Calculated properties

CC(CF₃)O(ads) → CF₃CO(ads) + C(ads) on Ir(100) by optB88-vdW//rev-vdW-DF2 (remark: the same calculation in rev-vdW-DF2 missed its lab check) -> reaction barrier measured from the adsorbed reactant 0.88 eV
reaction Ru(CH2CHCH2)2(cod)* → Ru(CH2CHCH2)(CH2CHCH)(cod)* + H* on Ru(0001) precovered with 7.5 CO per nm², 1.59 nm² cell, cod: 1,5-cyclooctadiene by RPBE//rev-vdW-DF2 (remark: the reactant is unbound in this method, so this means little) -> reaction barrier measured from the adsorbed reactant 0.68 eV
the reaction CH2CH(CH2)N* → CH2CHCH2* + N* on Al-terminated NiAl(100) by RPBE//rev-vdW-DF2 -> reaction barrier measured from the adsorbed reactant 1.10 eV
the reaction Al(N(CH3)2)2(Me-amd)* → Al(N(CH3)2)(Me-amd)* + N(CH3)2* on Al/Cu-terminated θ-CuAl2(101), Me-amd: N,N'-dimethylacetamidinate by optB88-vdW//rev-vdW-DF2 (remark: the same calculation in rev-vdW-DF2 missed its lab check) -> reaction barrier measured from the adsorbed reactant 0.67 eV, transition-state level on the energy profile, with the gas-phase reactant as zero -1.71 eV
bond cleavage in CH₃CH₂OH* yielding CH₂CH₂OH* and H* on the (111) facet of Rh after preadsorption of 1.9 C5H4Et per nm², 1.57 nm² cell by optB88-vdW//rev-vdW-DF2 (remark: the same calculation in rev-vdW-DF2 missed its lab check on clean surfaces' barriers) -> reaction barrier measured from the adsorbed reactant 0.85 eV, Ea of the reverse step, with the products adsorbed apart as the reference 0.78 eV
HI* → H* + I* on CH₂CHCHCH₂-precovered Mo(110) (1.8 CH₂CHCHCH₂/nm²), 1.12 nm² cell by RPBE//rev-vdW-DF2 (remark: the layer has a lower arrangement that the search missed; the saddle is mainly another motion than the bond's breaking) -> reaction barrier measured from the adsorbed reactant 0.09 eV, Ea of the reverse step, with the products adsorbed apart as the reference 2.61 eV
splitting of Ru(PF₃)₃* into Ru(PF₃)₂* + PF₃* on the mixed aluminum/ruthenium-terminated RuAl(110) surface by rev-vdW-DF2 (remark: this method missed its lab check) -> reaction barrier measured from the adsorbed reactant 0.17 eV
reaction SiH₂N(C(CH₃)(NCH₃))(CH₃)* → Me-amd* + SiH₂* on Ni/Si-terminated NiSi(010) (axes b < a < c), Me-amd: N,N'-dimethylacetamidinate by r²SCAN+rVV10//rev-vdW-DF2 (remark: the same calculation in rev-vdW-DF2 missed its lab check) -> reaction barrier measured from the adsorbed reactant 0.49 eV